DFT results

Crystal & Symmetry & Case & Functional & Remark & Highest zone-center phonon [cm-1] \\
\hline
Sb4AlNAs4 & I-4 & -0.5% uniaxial strain along [110] & PET-OMAD-S (machine-learned potential) & doubtful: the cells may differ in a second way, such as a distortion that only some of them made, so their differences needn't come from the stated change; without LO-TO splitting & 379 \\
Hg2SnGeAs4 & I-4 & - & SevenNet-0 (machine-learned potential) & without LO-TO splitting & 205 \\
Co2Pt2IrAl & P4mm & - & HSE06 & without LO-TO splitting & 356 \\
PbSn2S2Se & Cmc21 & - & LDA & without LO-TO splitting & 192 \\
FrRbK2OBr2 & I4mm & on the lattice of FrRbK2OI2 & r²SCAN+D3(BJ)-ATM & without LO-TO splitting & 275 \\
YZnPO & R-3m & - & r2SCAN & without LO-TO splitting & 468 \\
Co2PdSn4 & R-3m & +1.5% biaxial strain in the (0001) plane & PBEsol & without LO-TO splitting & 211 \\
Ba6InGaO10 & I-42m & +3% biaxial strain in the (001) plane & PBEsol & without LO-TO splitting & 613 \\
Ga5AlP4As2 & P3m1 & +1% uniaxial strain along [11-20] & HSE06 & without LO-TO splitting & 478 \\
IrSi2 & Pnnm & - & MACE-MPA-0 (machine-learned potential) & without LO-TO splitting & 378 \\
Al2InGa2As5 & Cm & -1.2% biaxial strain in the (010) plane & PBEsol & without LO-TO splitting & 362 \\
ordered TiSe0.5S0.5 & Imma & - & PET-OMat-S (machine-learned potential) & without LO-TO splitting & 321 \\